{"formula": "As2NaSn2 (11-20)", "sg": "R-3m", "case": "t_film = 8.1 Å", "xc": "DFT (PBEsol)", "work function [eV]": 4.48}
{"formula": "löllingite (iron diarsenide)", "case": "(010)-oriented surface, t_film = 9.0 Å", "xc": "DFT (PBEsol)", "remark": "doubtful", "work function [eV]": 4.97}
{"formula": "RhCo", "sg": "P63/mmc", "case": "(10-10) surface, 6.9 Å film", "xc": "DFT (PBE)", "work function [eV]": 4.86}
{"formula": "CaMnSi (100)", "sg": "P4/nmm", "case": "t_film = 5.9 Å", "xc": "DFT-LDA", "work function [eV]": 3.36}
{"formula": "Hf2S5SeZr", "case": "V_S^{0} (site 1 of 3) in a sheet, 36-atom supercell", "xc": "DFT (PBE)", "remark": "doubtful", "work function [eV]": 5.10}
{"formula": "HfZr2N3", "sg": "C2/m", "case": "(100) surface, 20.6 Å film", "xc": "DFT (PBE)", "work function [eV]": 2.31}
{"formula": "NiAs-type chromium antimonide (11-20)", "case": "t_film = 5.9 Å", "xc": "DFT (PBEsol)", "work function [eV]": 4.46}
{"formula": "titanium monosilicide (TiSi)", "sg": "Cmmm", "case": "(010)-oriented surface, t_film = 4.1 Å", "xc": "DFT (PBE)", "work function [eV]": 3.67}
{"formula": "C2ScTa (11-20)", "sg": "R-3m", "case": "t_film = 4.8 Å", "xc": "RPBE", "work function [eV]": 3.42}
{"formula": "LaRhSi3 (100)", "sg": "I4mm", "case": "t_film = 8.5 Å", "xc": "r2SCAN meta-GGA", "work function [eV]": 3.98}
{"formula": "ordered MnS0.5Se0.5 (11-20)", "sg": "P3m1", "case": "t_film = 6.0 Å", "xc": "vdW-DF2", "remark": "not the ground state", "work function [eV]": 5.18}
{"formula": "CN2V2Zr (11-20)", "sg": "P3m1", "case": "t_film = 7.6 Å", "xc": "r2SCAN meta-GGA", "work function [eV]": 3.30}